Calculated properties

Compound, Space group, Method, Remark, Formation energy [eV atom⁻¹]
strontium tin oxide, Cmcm, DFT-LDA, doubtful: it includes the strain energy of another functional's geometry, -2.62